Calculated properties

We ran r²SCAN on a Ge vacancy near the interface of pseudomorphic Ge on Si(001) (8.0 Å into the Ge from interface 1, at a site bonded to 4 Ge) (remark: one site in one model; the same calculation in HSE06 missed its lab check) and found that its disproportionation energy U_eff for 2 D^q → D^(q+1) + D^(q−1), q = -1 is 0.18 eV.
We ran HSE06 ΔSCF on r²SCAN+rVV10 geometries on a Ta atom (bonded to 5 Cl, and to As of the surface) of intact adsorbed TaCl5 on clean GaAs(110) (coverage 0.74 per nm²) (remark: not checked against measurements; less sure, as electrons probably drifted into a level that the hole pulls down; less sure for a transition metal in a compound) and found that its XPS chemical shift of Ta 4f7/2 vs. Ta bonded to 5 Cl in TaCl5(g) is -2.60 eV.
When an ordered monolayer of the sulfonic acid C18H38O3S (R-SO3H → RSO3* + ½ H2, R = octadecyl) on (111) face of bare iridium (4.49 molecules per nm², 2 per cell) is calculated with rev-vdW-DF2 (remark: this kind of calculation missed its lab check), the d_SAM (top uncoated-surface atom to top adsorbate atom, excl. H) is 20.8 Å.
When the reaction Si-O + NH3 → Si-NH2 + H-O of one molecule with one Si-O bond in amorphous-phase CaMgSi2O6 (at one 1.7 Å bond picked for a low transition state, with the attacked Si bonded to 5 O, and the leaving O to 2 Si at an angle of 126° to the bond) is calculated with transition-state theory on r²SCAN+rVV10 (remark: not checked against measurements; a learned potential made the glass; other bonds change too; may be several orders of magnitude too high; the search is unsure in glasses with a metal; includes the molecule's move from another atom, where it may react more easily; rough, as the saddle's unstable mode wasn't resolved; no tunnelling or back reaction), the log10(k/s⁻¹) at 25 °C, with the molecule already next to the bond is 3.2.
When one impact of a neutral 75 eV Ar atom on bare Si(100) p(2x2) slab with tilted dimers (incident along the normal, aimed at a point 0.1 Å from the middle of the widest gap between the top atoms, on a line that passes 2.00 Å from Si 1.4 Å below the top and 0.10 Å from Si 2.7 Å below the top, slab at 0 K, depths below the host's highest atom, negative above it) is calculated with r²SCAN molecular dynamics (remark: one trajectory, not a mean), the potential energy change at 665.4 fs is 10.55 eV.
We ran a collision-limit estimate on CCSD(T)//PBE0-D3(BJ) on the gas-phase reaction NiCl2(OH2) → NiCl2 + H2O (remark: not checked against measurements; the program warned about an electronic state) and found that its log10 of the upper limit to the high-pressure-limit rate constant (s⁻¹) at 200 °C is 7.4, its log10 of the upper limit to the high-pressure-limit rate constant (s⁻¹) at 300 °C is 8.8 and its log10 of the upper limit to the high-pressure-limit rate constant (s⁻¹) at 400 °C is 9.8.
We ran GGA-PBEsol on the band of the O-H stretch of hydrogen-bonded OH bonded to Ga and In (the higher in wavenumber of 2 such; one mode per cell) at the reacting site before the step O-H* + O-SiH2(NEt2)* → (O)2SiH2* + HNEt2 (earlier: SiH2(NEt2)2 binds at O-H and loses NEt2 as HNEt2) on amorphous InGaZnO4 with 6.9 OH per nm² (1.2 nm² cell) (remark: not checked against measurements; one small patch, and a learned potential made the glass; rough, from few k-points) and found that its IR intensity per cell summed over both in-plane directions is 2000 km/mol.
We ran r²SCAN with HSE06 band edges on Mn_{Ge} in hexagonal germanium dioxide (with the pure elements as reservoirs) (remark: not checked against measurements) and found that its formation energy (E_F = E_g/2) is 0.84 eV and its favored charge state for the Fermi level at the gap center is 0.00 e.
When an isolated In adatom on Mo(211) is calculated with GGA-PBEsol (remark: the same calculation in r2SCAN+rVV10 missed its lab check on barriers), the hopping barrier along the easiest diffusion direction is 0.273 eV, the activation energy for adatom hopping in the second easiest direction is 1.330 eV and the activation barrier for atomic exchange between the adatom and the surface layer is 1.648 eV.
We ran ωB97M-V/SMD//B3LYP-D4 on the first transition state in the aqueous cleavage of the Si-Si bond of SiH(SiH3)2-SiH3 (a cluster model of silicon) by HF2⁻ (4 further explicit waters, etchant at 1 mol/L, associative path; at this point: Si-F forms and 2 H transfers) and found that its Wiberg bond index of the Si–Si bond to the leaving group is 0.98, its intrinsic atomic orbital (IAO) charge on the Si center is 0.26 e, its IAO atomic charge on the departing Si atom is 0.37 e and its Wiberg index of the developing Si···F bond is 0.18.
When N on O's site next to Y on Zr's site in monoclinic ZrO2 (P21/c) (charge +3, at a 3-fold site of O, C1 symmetry, local vibrational mode: the highest of 2) is calculated with RPBE at r²SCAN's lattice (remark: its lab check passed, but had no case like this), the harmonic frequency ω is 1089 cm-1.
When Pt migration by the vacancy mechanism in NbN (P-6m2) (on N's site, paired with a vacancy of N) is calculated with RPBE on r²SCAN geometries (remark: not checked against measurements; activation energies built on it missed their lab check), the in-plane migration barrier, (001) plane is 3.34 eV, the E_m (3D), upper bound is 3.76 eV and the highest saddle-point energy for solute jumps, relative to the most stable solute–vacancy pair is 1.12 eV.
When an ordered monolayer of the thiol C11H22S (R-SH → RS* + ½ H2, R = undec-10-enyl) on (100) face of bare copper (4.51 molecules per nm², 2 per cell) is calculated with rev-vdW-DF2 (remark: without the metal adatoms that real thiolates bind), the total number of gauche linkages in the tails is 0 per cell, the average number of bonds formed with the substrate is 4 per molecule and the average S(molecule)–Cu(surface) bond distance is 2.35 Å.
We ran r²SCAN+rVV10 on a top Ba atom (originally bonded to 7 F) carrying 2 OCH3 (the surface has 2 F fewer) on BaF2(111) (1.48 nm² cell) and found that its QTAIM charge of the Ba atom is 1.69 e, its total Bader charge of the ligands is -1.64 e, its outward movement of the Ba atom is 0.00 Å, its smallest bond length linking the barium atom to the surface is 2.64 Å and its remaining surface coordination of the Ba atom, ligands excluded is 5.
We ran r²SCAN on an H atom (of a hydroxyl; nearest O at 0.968 and 2.08 Å; its O has Zn at 2.11 Å (which has 5 O), In at 2.15 Å (5 O)) at interstitial H (charge -1; as a hydroxyl; nearest metals In at 2.7 Å, Zn at 2.7 Å, Ga at 2.8 Å, Zn at 2.8 Å and Zn at 3.3 Å) in amorphous In-Ga-Zn-O (In:Ga:Zn = 5:1:6) (remark: such values missed their lab check, which had only other elements; a learned potential made the glass; it may ionize in a larger cell; metals trap two of the electrons, and in HSE06 such forms are almost never as stable as charge +1) and found that its ²H quadrupole coupling constant C_Q is 0.287 MHz and its quadrupole asymmetry parameter η is 0.02.
We ran RPBE//rev-vdW-DF2 on the reaction Rh(MeCp)(chd)* → Rh(chd)* + (MeCp)* on Rh(100) (chd: 1,3-cyclohexadiene) (remark: an adsorbed state has a lower form, perhaps behind a barrier; the path may rise further; only an estimate, as no saddle converged; the reactant is unbound in this method, so this means little) and found that its transition-state energy relative to the adsorbed reactant is 0.21 eV.
When the cleavage of AlH(CH3)Cl* into AlH(CH3)* and Cl* on Al/Cu-terminated η2-CuAl(001) (setting with b shortest and a longest) is calculated with RPBE//rev-vdW-DF2 (remark: this method puts whole depositions too far uphill), the reaction energy relative to isolated adsorbed species, without coadsorbate interactions is -0.06 eV.
When Ru(acac)2(CO)2 adsorbed on Ru(0001) precovered with 5.7 CO per nm² (1.59 nm² cell, acac: acetylacetonate) is calculated with RPBE//rev-vdW-DF2 (remark: the same calculation in rev-vdW-DF2 missed its lab check on clean surfaces), the adsorption energy (negative values indicate binding) is 2.04 eV and the ΔE_ads relative to the clean surface (positive = weaker adsorption) is 1.52 eV.
When an O atom (bonded to 1 In and 2 Ga; 2.90 Å from the defect) at interstitial H (charge -1; as H on metal; nearest metals In at 1.8 Å, In at 1.9 Å, Ga at 2.6 Å, Ga at 3.0 Å and Ga at 3.1 Å) in amorphous indium gallium oxide with an atomic In:Ga ratio of 1:2 is calculated with LAK on r²SCAN geometries (remark: such values missed their lab check; a learned potential made the glass; usually not the lowest form at this charge; includes a lasting rearrangement of the glass), the ¹⁷O QCC (C_Q) is 4.94 MHz.
We ran HSE06 on r²SCAN geometries on a Ga atom (bonded to 4 O; 3.71 Å from the defect) at an O vacancy with one H 2.1 Å away (charge -1; as H on metal; the missing O was bonded to 1 Ga and 3 Zn; the metals nearest to the vacant site are Ga at 1.5 Å, Zn at 1.7 Å, Zn at 1.8 Å, Zn at 2.0 Å and Zn at 3.3 Å) in amorphous In-Ga-Zn oxide (In:Ga:Zn = 1:1:2) (remark: such values missed their lab check; a learned potential made the glass; it may ionize in a larger cell; metals trap two of the electrons, and in HSE06 such forms are almost never as stable as charge +1) and found that its gallium-71 quadrupolar coupling C_Q is 24.3 MHz.
We ran HSE06 on the Mg_{Al}–Ca_{Al} pair in 2H-aluminum nitride (charge +1, spin 3/2, about Cs symmetry, nucleus: Ca with 5 N at 2.20 to 2.75 Å, part of the defect, 2.2 Å from the atom with the most spin) (remark: a state with opposed spins is lower; the ground state is unsure; the isotropic part lacks core polarization) and found that its ⁴³Ca Fermi contact coupling is -27.9 MHz and its anisotropic ⁴³Ca hyperfine constant b (A∥ = a + 2b) is 2.54 MHz.
We ran ωB97M-V//ωB97X-D3(BJ) on the gas-phase dissociative electron attachment e⁻ + SbMe2(NHtBu) → SbMe(NHtBu) + CH3⁻ (remark: not checked against measurements) and found that its thermochemical threshold at 0 K is 2.39 eV.
When Al(CH3CH(CH2)CH3)2* + RuCl4* → Al(CH3CH(CH2)CH3)2Cl* + RuCl3* on the Al/Ru-terminated RuAl(110) surface is calculated with harmonic transition-state theory on RPBE//rev-vdW-DF2, the 200 °C forward rate constant per site at unit coverages, log10(k/s⁻¹) is -0.4, the 300 °C forward rate constant per site at unit coverages, log10(k/s⁻¹) is 1.8, the 400 °C forward rate constant per site at unit coverages, log10(k/s⁻¹) is 3.3 and the log10 of the reverse rate coefficient in s⁻¹ per surface site at 300 °C, for unit coverages of the reacting species is 4.9.
When gaseous GeHEt (name: ethylhydridogermanium) is calculated with binary-encounter-Bethe (BEB) theory on G0W0 levels//ωB97X-D3(BJ) (remark: not checked against measurements), the total electron ionization cross section at 70 eV is 10.7 Å², the total electron ionization cross section at 100 eV is 10.0 Å², the total electron ionization cross section at 200 eV is 7.54 Å², the total electron ionization cross section at 500 eV is 4.24 Å² and the total electron ionization cross section at 1000 eV is 2.53 Å².